Computed values

PBE0-D3(BJ)//ωB97X-D3(BJ) gives gas-phase negative ion formation via e⁻ + RuF2Cl2 → RuFCl2⁻ + F (remark: not checked against measurements; a ground state's spin is unsure) a thermochemical threshold energy at 0 K of -0.25 eV.
r2SCAN-D4//ωB97X-D3(BJ) predicts that the gas-phase dissociative ionization e⁻ + HCOOMe → O2CH + CH3⁺ + 2 e⁻ (parent molecule: methyl formate) has a thermochemical threshold energy at 0 K of 13.50 eV.
CCSD(T)//ωB97X-D3(BJ) gives the gas-phase dissociative electron attachment e⁻ + RuI2(CO)2 → RuI(CO)2 + I⁻ (remark: not checked against measurements) a thermochemical threshold energy at 0 K of -0.85 eV.
B2GP-PLYP-D3(BJ)//ωB97X-D3(BJ) gives the gas-phase dissociative ionization e⁻ + i-C4H10 → iPr⁺ + CH3 + 2 e⁻ (parent molecule: isobutane) (remark: this method's mean absolute error is over its lab check's limit) a thermochemical threshold energy at 0 K of 10.91 eV.